Computed values

wurtzite indium(III) nitride, antimony dopant on an indium site (SbIn), net charge +2 e / PBEsol (remark: the host's gap nearly or wholly closes in this functional) / on-site force constant of Sb along the softest direction: 24.5 eV/Å² / Sb self-force constant in the principal direction of intermediate stiffness: 25.6 eV/Å² / on-site IFC of Sb (stiffest axis): 25.6 eV/Å²
zincite (zinc(II) oxide), antimony dopant on a zinc site (SbZn), net charge +3 e / HSE06 / on-site force constant of Sb along the softest direction: 36.6 eV/Å² / Sb self-force constant in the principal direction of intermediate stiffness: 43.1 eV/Å² / on-site IFC of Sb (stiffest axis): 43.1 eV/Å²
beta-silicon nitride [No. 176], antimony dopant on a silicon site (SbSi), q = -1, off-site relaxation to a geometry resembling Sb_i + neighboring vacancy / PBEsol (remark: its small supercell probably lowers the symmetry) / on-site force constant of Sb along the softest direction: 15.2 eV/Å² / Sb self-force constant in the principal direction of intermediate stiffness: 18.2 eV/Å² / on-site IFC of Sb (stiffest axis): 28.6 eV/Å²
ZnInGaO4 (indium gallium zinc oxide) [No. 160], antimony dopant on an indium site (SbIn), modeled as ordered, charge state q = +2 / PBEsol / on-site force constant of Sb along the softest direction: 23.6 eV/Å² / Sb self-force constant in the principal direction of intermediate stiffness: 33.8 eV/Å² / on-site IFC of Sb (stiffest axis): 34.4 eV/Å²
ZB gallium(III) arsenide, antimony dopant on a gallium site (SbGa), electrically neutral / r2SCAN (remark: rough, as its electronic state depends on the k-points) / on-site force constant of Sb along the softest direction: 8.2 eV/Å² / Sb self-force constant in the principal direction of intermediate stiffness: 8.4 eV/Å² / on-site IFC of Sb (stiffest axis): 8.4 eV/Å²
m-zirconium oxide, antimony dopant on a zirconium site (SbZr), net charge +1 e / HSE06 / on-site force constant of Sb along the softest direction: 27.4 eV/Å² / Sb self-force constant in the principal direction of intermediate stiffness: 35.9 eV/Å² / on-site IFC of Sb (stiffest axis): 36.8 eV/Å²
w-aluminum nitride, antimony dopant on an aluminum site (SbAl), electrically neutral / r2SCAN / on-site force constant of Sb along the softest direction: 18.3 eV/Å² / Sb self-force constant in the principal direction of intermediate stiffness: 19.2 eV/Å² / on-site IFC of Sb (stiffest axis): 19.2 eV/Å²
c-boron nitride, antimony dopant on a boron site (SbB), net charge +2 e / PBEsol (remark: from a small supercell, whose images affect the defect strongly) / direction-independent on-site spring constant k of antimony: 52.8 eV/Å²
zinc-blende BP [F-43m], Sb on B's site, charge +1, 1 unpaired electron / HSE06 (remark: from a small supercell, whose images affect the defect strongly) / on-site force constant of Sb along the softest direction: 22.5 eV/Å² / Sb self-force constant in the principal direction of intermediate stiffness: 22.8 eV/Å² / on-site IFC of Sb (stiffest axis): 22.8 eV/Å²
zinc-blende AlAs [F-43m], Sb on As's site, neutral / r2SCAN / direction-independent on-site spring constant k of antimony: 11.2 eV/Å²
corundum-type gallia, antimony dopant on a gallium site (SbGa), net charge +2 e / r2SCAN / on-site force constant of Sb along the softest direction: 37.1 eV/Å² / Sb self-force constant in the principal direction of intermediate stiffness: 41.5 eV/Å² / on-site IFC of Sb (stiffest axis): 41.5 eV/Å²
cubic boron arsenide [No. 216], antimony dopant on an arsenic site (SbAs), electrically neutral / HSE06 / direction-independent on-site spring constant k of antimony: 21.8 eV/Å²